First-principles data

Compound	Symmetry	Theory	Remark	Density of states within about 0.2 eV of the Fermi level [states/eV per atom]	Mean Fermi velocity [10⁵ m/s]	Spin polarisation near the Fermi level [%]	Largest spin moment on one atom [μB]
TiMn2Ga	Fm-3m, no. 225	OFR2	doubtful	0.450	2.065	-81.12	1.912